{"formula": "Pb2SnTiO6", "sg": "#25", "xc": "PBE+U", "electron effective mass [m_e]": 0.56}